r²SCAN+U run on Mn3Fe2Sb(PO4)6 (P1) finished: unsigned on-site spin magnetic moment (Mn, w/ SOC) = 3.31 μ_B, unsigned on-site spin magnetic moment (Fe, w/ SOC) = 3.45 μ_B
r2SCAN run on Hf2Fe5B4 (Fmmm, No. 69) finished: unsigned on-site spin magnetic moment (Hf, w/ SOC) = 0.16 μ_B, net spin moment with SOC = 2.83 μB per formula unit
r2SCAN run on CePaVO6 (P-31c, No. 163) finished: unsigned on-site spin magnetic moment (Ce, w/ SOC) = 0.74 μ_B, unsigned on-site spin magnetic moment (V, w/ SOC) = 0.94 μ_B, net spin moment with SOC = 1.99 μB per formula unit
r²SCAN+U run on Ba2CeNpO6 (Fm-3m) finished: unsigned on-site spin magnetic moment (Np, w/ SOC) = 2.42 μ_B, net spin moment with SOC = 2.86 μB per formula unit
r²SCAN+rVV10 run on Y6MnTe2 (P-62m, No. 189) finished: unsigned on-site spin magnetic moment (Y, w/ SOC) = 0.24 μ_B, unsigned on-site spin magnetic moment (Mn, w/ SOC) = 3.61 μ_B, net spin moment with SOC = 0.28 μB per formula unit
r2SCAN run on Mn2TiSn (P4/mmm) finished: unsigned on-site spin magnetic moment (Mn, w/ SOC) = 3.49 μ_B, unsigned on-site spin magnetic moment (Ti, w/ SOC) = 1.41 μ_B, net spin moment with SOC = 5.06 μB per formula unit
r2SCAN run on Ru2WGa (Fm-3m, No. 225) finished: unsigned on-site spin magnetic moment (Ru, w/ SOC) = 0.24 μ_B, net spin moment with SOC = 0.57 μB per formula unit
r²SCAN+rVV10 run on PdVTe6 (P-1, No. 2) finished: unsigned on-site spin magnetic moment (V, w/ SOC) = 1.79 μ_B
r2SCAN run on Nb4W3Mn (P4/mmm, No. 123) finished: unsigned on-site spin magnetic moment (Mn, w/ SOC) = 2.61 μ_B
r²SCAN+U run on NaTl2UI8 (P2/m, No. 10) finished: unsigned on-site spin magnetic moment (U, w/ SOC) = 1.49 μ_B
r2SCAN run on Co3Ni12Ir (P4/mmm, No. 123) finished: unsigned on-site spin magnetic moment (Co, w/ SOC) = 2.04 μ_B, unsigned on-site spin magnetic moment (Ir, w/ SOC) = 0.65 μ_B, net spin moment with SOC = 15.22 μB per formula unit
r2SCAN run on PuZrF7 (P21) finished: unsigned on-site spin magnetic moment (Pu, w/ SOC) = 4.23 μ_B, net spin moment with SOC = 4.86 μB per formula unit
r2SCAN run on K3Cu2HgF9 (P-3m1, No. 164) finished: unsigned on-site spin magnetic moment (Cu, w/ SOC) = 0.76 μ_B, net spin moment with SOC = 1.99 μB per formula unit
r2SCAN run on BaNi2Ir (R-3m, No. 166) finished: unsigned on-site spin magnetic moment (Ni, w/ SOC) = 0.33 μ_B, unsigned on-site spin magnetic moment (Ir, w/ SOC) = 0.33 μ_B, net spin moment with SOC = 0.86 μB per formula unit
r2SCAN run on Y2MnPt4Ga3 (P-4m2, No. 115) finished: unsigned on-site spin magnetic moment (Mn, w/ SOC) = 3.90 μ_B
r²SCAN+U run on CrPoO2 (R-3m, No. 166) finished: unsigned on-site spin magnetic moment (Cr, w/ SOC) = 2.58 μ_B, net spin moment with SOC = 3.05 μB per formula unit
r²SCAN+U run on NaTl2WF6 (C2/m, No. 12) finished: unsigned on-site spin magnetic moment (W, w/ SOC) = 1.48 μ_B, net spin moment with SOC = 2.96 μB per formula unit
r2SCAN run on ZrTa2Fe3 (P4/mmm, No. 123) finished: unsigned on-site spin magnetic moment (Zr, w/ SOC) = 0.29 μ_B, net spin moment with SOC = 1.28 μB per formula unit
r²SCAN+rVV10 run on Tl3CeAc2Te6 (C2/m, No. 12) finished: unsigned on-site spin magnetic moment (Ce, w/ SOC) = 1.04 μ_B, net spin moment with SOC = 0.99 μB per formula unit
r²SCAN+rVV10 run on K2YNpSe4 (P2/m, No. 10) finished: unsigned on-site spin magnetic moment (Np, w/ SOC) = 3.58 μ_B, net spin moment with SOC = 3.87 μB per formula unit
r2SCAN run on WFeIr2 (I4/mmm, No. 139) finished: unsigned on-site spin magnetic moment (W, w/ SOC) = 0.19 μ_B, unsigned on-site spin magnetic moment (Fe, w/ SOC) = 2.87 μ_B, net spin moment with SOC = 2.71 μB per formula unit
r²SCAN+rVV10 run on Cs2Y2PuS6 (C2/m, No. 12) finished: unsigned on-site spin magnetic moment (Pu, w/ SOC) = 3.78 μ_B
r2SCAN run on RaTc2P2 (I4/mmm, No. 139) finished: unsigned on-site spin magnetic moment (Tc, w/ SOC) = 0.31 μ_B, net spin moment with SOC = 0.73 μB per formula unit
r²SCAN+U run on Fr4NpO5 (I4, No. 79) finished: unsigned on-site spin magnetic moment (Np, w/ SOC) = 0.92 μ_B, net spin moment with SOC = 0.94 μB per formula unit